Simulation summary

An H atom (of a hydroxyl; nearest O at 1.000 and 2.70 Å; its O has Zn at 2.03 Å (which has 4 O), In at 2.17 Å (6 O), In at 2.40 Å (6 O); H at 1.49 Å) at two interstitial H from a split H2 (charge 0; as one H on metal and a hydroxyl; the metals nearest to either H are Zn at 1.6 Å, Zn at 2.4 Å, In at 2.5 Å, Zn at 2.6 Å and In at 2.7 Å) in amorphous In-Zn oxide (In:Zn = 2:1) was studied in r²SCAN (remark: such values missed their lab check, which had only other elements; a learned potential made the glass), where its ²H NMR quadrupolar coupling parameter C_Q equals 0.203 MHz and its quadrupolar asymmetry parameter ηQ equals 0.04. An H atom (of a hydroxyl; nearest O at 0.968 and 2.75 Å; its O has Zn at 2.20 Å (which has 4 O), In at 2.24 Å (6 O), In at 2.26 Å (5 O)) at interstitial H (charge -1; as a hydroxyl; nearest metals In at 2.6 Å, Zn at 2.6 Å, In at 2.7 Å, Ga at 2.8 Å and Ga at 3.0 Å) in amorphous multicomponent oxide with In, Ga and Zn cations in a mole ratio of 3:2:1 was studied in HSE06 on r²SCAN geometries (remark: such values missed their lab check, which had only other elements; a learned potential made the glass; it may ionize in a larger cell; metals trap two of the electrons, and in HSE06 such forms are almost never as stable as charge +1), where its ²H NMR quadrupolar coupling parameter C_Q equals 0.304 MHz and its quadrupolar asymmetry parameter ηQ equals 0.04. Within LAK on r²SCAN geometries, an H atom (of a hydroxyl; nearest O at 0.996 and 1.71 Å; its O has Ga at 1.85 Å (which has 4 O), Ga at 1.90 Å (4 O)) at interstitial H (charge -1; as a hydroxyl; nearest metals Ga at 2.4 Å, Ga at 2.4 Å, Ga at 2.6 Å, Ga at 2.9 Å and Ga at 3.0 Å) in amorphous Ga-Zn-O with Ga:Zn = 2:1 (remark: such values missed their lab check, which had only other elements; a learned potential made the glass; metals trap two of the electrons; includes a lasting rearrangement of the glass) is found to have a ²H NMR quadrupolar coupling parameter C_Q of 0.198 MHz and a quadrupolar asymmetry parameter ηQ of 0.12. An H atom (neighbours In at 1.78 Å (which has 4 O), Zn at 1.80 Å (3 O); nearest O at 2.48 and 2.57 Å) at an O vacancy holding one H (charge -1; as H on metal; the missing O was bonded to 2 In and 1 Ga; nearest metals In at 1.9 Å, Ga at 1.9 Å, In at 2.4 Å, Zn at 2.6 Å and Zn at 3.3 Å) in amorphous multicomponent oxide with In, Ga and Zn cations in a mole ratio of 2:1:3 was studied in r²SCAN (remark: such values missed their lab check, which had only other elements; a learned potential made the glass; it may ionize in a larger cell; metals trap two of the electrons, and in HSE06 such forms are almost never as stable as charge +1), where its ²H NMR quadrupolar coupling parameter C_Q equals 0.068 MHz and its quadrupolar asymmetry parameter ηQ equals 0.21. Within LAK on r²SCAN geometries, an H atom (of a hydroxyl; nearest O at 0.978 and 1.95 Å; its O has In at 2.09 Å (which has 6 O), Ga at 2.15 Å (5 O), In at 2.29 Å (6 O)) at interstitial H (charge +1; as a hydroxyl; nearest metals Ga at 2.5 Å, In at 2.6 Å, Ga at 2.7 Å, In at 2.9 Å and Ga at 2.9 Å) in amorphous multicomponent oxide with In, Ga and Zn cations in a mole ratio of 2:3:1 (remark: such values missed their lab check, which had only other elements; a learned potential made the glass) is found to have a ²H NMR quadrupolar coupling parameter C_Q of 0.252 MHz and a quadrupolar asymmetry parameter ηQ of 0.03. An H atom (neighbours Zn at 1.70 Å (which has 2 O), Zn at 2.04 Å (3 O), Zn at 2.05 Å (5 O); nearest O at 2.50 and 2.55 Å) at an O vacancy with one H 2.4 Å away (charge -1; as H on metal; the missing O was bonded to 4 Zn; the metals nearest to the vacant site are Zn at 1.6 Å, Zn at 1.6 Å, Zn at 1.8 Å, Zn at 2.3 Å and Zn at 3.2 Å) in amorphous Ga-Zn oxide (Ga:Zn = 1:5) was studied in LAK on r²SCAN geometries (remark: such values missed their lab check, which had only other elements; a learned potential made the glass; the structure isn't a minimum in HSE06; it may ionize in a larger cell; metals trap two of the electrons, and in HSE06 such forms are almost never as stable as charge +1), where its ²H NMR quadrupolar coupling parameter C_Q equals 0.045 MHz and its quadrupolar asymmetry parameter ηQ equals 0.20. Within LAK on r²SCAN geometries, an H atom (of a hydroxyl; nearest O at 0.997 and 1.61 Å; its O has Zn at 1.98 Å (which has 4 O), Zn at 2.05 Å (4 O), Zn at 2.08 Å (4 O)) at interstitial H (charge +1; as a hydroxyl; nearest metals Zn at 2.4 Å, Zn at 2.4 Å, Zn at 2.5 Å, Ga at 2.6 Å and Zn at 2.6 Å) in amorphous multicomponent oxide with In, Ga and Zn cations in a mole ratio of 1:3:6 (remark: such values missed their lab check, which had only other elements; a learned potential made the glass) is found to have a ²H NMR quadrupolar coupling parameter C_Q of 0.190 MHz and a quadrupolar asymmetry parameter ηQ of 0.02.